{"compound": "amorphous InGaZnO4", "system": "O atom (bonded to 1 In, 1 Ga and 3 Zn; 2.63 Å from the defect) at interstitial H (charge -1; as H on metal; nearest metals Zn at 1.7 Å, Zn at 1.8 Å, In at 2.2 Å, Zn at 2.5 Å and In at 3.2 Å)", "method": "r²SCAN", "remark": "such values missed their lab check; a learned potential made the glass; usually not the lowest form at this charge", "quadrupole coupling C_Q of ¹⁷O [MHz]": -2.44, "field-gradient asymmetry η": 0.89}